{"formula": "zinc-blende GaAs", "sg": "F-43m, No. 216", "case": "O_As-Si_Ga pair", "xc": "HSE06", "binding energy (positive if they attract) (O_As(+1) + Si_Ga(+1) → O_As–Si_Ga(+2)) [eV]": 0.17}
{"formula": "α-quartz SiO2", "sg": "P3221", "case": "Mg on Si's site next to interstitial Cu", "xc": "HSE06", "remark": "Mg_Si–Cu_i can rearrange into a lower defect; the host may rearrange around Mg_Si(+1); a lower state of Mg_Si(+1) may be missing", "binding energy (positive if they attract) (Fermi level at the valence band's top) [eV]": 0.76}
{"formula": "β-Ga₂O₃", "case": "In_Ga-Mg_Ga pair", "xc": "HSE06", "binding energy (positive if they attract) (In_Ga(0) + Mg_Ga(+1) → In_Ga–Mg_Ga(+1)) [eV]": 0.11, "binding energy (positive if they attract) (In_Ga(0) + Mg_Ga(0) → In_Ga–Mg_Ga(0)) [eV]": 0.01, "binding energy (positive if they attract) (In_Ga(0) + Mg_Ga(-1) → In_Ga–Mg_Ga(-1)) [eV]": 0.00}
{"formula": "beta-Si₃N₄", "sg": "P6₃/m, No. 176", "case": "B_Si-P_Si pair", "xc": "PBE0", "binding energy (positive if they attract) (B_Si(0) + P_Si(+1) → B_Si–P_Si(+1)) [eV]": 0.21, "binding energy (positive if they attract) (B_Si(-1) + P_Si(+1) → B_Si–P_Si(0)) [eV]": 0.71, "binding energy (positive if they attract) (B_Si(-1) + P_Si(-1) → B_Si–P_Si(-2)) [eV]": -0.11}